r2SCAN run on MoCl3 [Pm-3m], at 1 GPa (remark: doubtful) finished: k at 193 nm = 1.535